Calculated properties

We ran PBEsol on orthorhombic GaAlPSb (Pmm2) (+2.25% shear deformation between [010] and [001]) and found that its energy relative to the unstrained structure is 1.735 meV/atom and its shearing stress (τ) is 1.021 GPa.
When trigonal SnSi2Ge3 (P3m1) is calculated with PET-OMat-S (machine-learned potential), the ΔE_f is 0.08 eV per atom.
We ran MACE-MPA-0 (machine-learned potential) on rhombohedral NaLiTaNbO6 (R3) (remark: without LO-TO splitting) and found that its highest Γ-point phonon frequency is 896 1/cm.
When rhombohedral In5Al2P2As5 (R3m) (under uniaxial strain of +1% in the [0001] direction) is calculated with GFN1-xTB (tight binding), the energy relative to the unstrained structure is 0.526 meV/atom and the applied uniaxial stress (σ > 0 for tension) is 0.669 GPa.
When rhombohedral RhCu (R-3m) is calculated with PBEsol, the ΔE_f is 0.08 eV per atom.
When Mg2ZnO3 (P3m1) (P3m1 order with 33% unlike pairs) is calculated with LDA, the calculated band gap is 2.06 eV.
We ran PET-OMat-S (machine-learned potential) on tetragonal KTlTeCl6 (P42/mmc) and found that its mean atomic volume is 31.1 Å³/atom.
We ran MACE-MPA-0 (machine-learned potential) on monoclinic In5AlP4As2 (Cm) and found that its incompressibility is 68 GPa.
When NbMo3Se8 (Pmm2) (-1.5% biaxial strain in the (001) plane) is calculated with GFN1-xTB (tight binding) (remark: doubtful: it relaxed to a cell whose proportions differ from the given one's by over 8%), the mean atomic volume is 18.7 Å³/atom.
We ran r²SCAN on hexagonal TaSi (P63/mmc) (at a pressure of 1.5 GPa) (remark: doubtful) and found that its average Fermi velocity is 4.101 10⁵ m/s.
We ran PET-OMAD-S+D3(BJ) (machine-learned potential) on orthorhombic Ga5P3As2 (Imm2) (in the unit cell of In5P3As2) and found that its G_H is 34.14 GPa, its polycrystalline Young's modulus (Hill) is 68.81 GPa, its ν_H is 0.008, its polycrystalline longitudinal sound velocity is 4.245 km s⁻¹, its polycrystalline shear wave velocity is 2.990 km s⁻¹ and its elastic Debye temperature θ_D is 327.2 K.
When Y2ScAlN4 (R-3m) is calculated with PBE, the mean atomic volume is 12.4 Å³/atom.
We ran PBEsol on trigonal WTiC2 (P3m1) and found that its density of electronic states g(E) within roughly 0.4 eV on either side of the Fermi level is 0.524 states/eV per atom.
We ran PET-OMAD-S (machine-learned potential) on orthorhombic Pb3PSb (Pmm2) (remark: without LO-TO splitting) and found that its highest Γ-point phonon frequency is 197 1/cm.
We ran PET-MAD-S 1.6 (machine-learned potential) on cubic Sn4GeC3 (P-43m) and found that its mean atomic volume is 18.8 Å³/atom.
We ran PBE on cubic BP (F-43m) (in the unit cell of BAs) and found that its static dielectric constant is 9.4. In the lab, unstrained BP (zincblende, F-43m) shows a static permittivity of 11 (300 K).